Computed values

LuMn$_4$Al$_8$ (I4/mmm), strained +1.2% in shear between [110] and [001]; WC; mean density of states in a window of roughly ±0.4 eV centred on E$_F$ 0.659 states/eV per atom
Nb$_6$CN$_2$ (P$\bar{3}$m1), (0001) plane strained biaxially by -1%; PBEsol; atomic volume 13 A^3/atom
Zn$_2$HfSnO$_6$ (R3), pressure: 8 GPa; PBEsol (remark: without LO-TO splitting); top zone-centre optical mode 756 cm⁻¹
Al$_5$PAsSb$_3$ (R3m); PBEsol; atomic volume 26 A^3/atom